## GaN(0001) with θ(Cl) = 3/4 ML, 1 ML being one per top Ga, one impact of a neutral 15 eV Ar atom, incident normally, aim point 0.1 Å from the uppermost atom, Cl, path passing Cl 2.1 Å above the top at 0.13 Å and Ga at the top at 0.40 Å, slab at 0 K
r2SCAN molecular dynamics results
remark: not checked against measurements; the total energy wasn't well conserved; one trajectory, not a mean
kinetic energy of the reflected Ar: 2.03 eV
share of its energy that the reflected Ar keeps: 13.6 %

## rearranged amorphous Si₃N₄ with F and NH, one impact of a neutral 50 eV Ar atom, off-normal angle 30°, line of incidence missing N at 1.0 Å below the top by 0.63 Å and H at 0.8 Å below the top by 1.27 Å, substrate at 0 K
r2SCAN molecular dynamics results
remark: not checked against measurements; the slab is thin for this impact; one trajectory, not a mean; a learned potential made the glass
kinetic energy of the reflected Ar: 2.43 eV
share of its energy that the reflected Ar keeps: 4.9 %
exit angle of the reflected Ar (from the normal): 28 degrees
scattering angle of the reflected Ar (from its incident direction): 122 degrees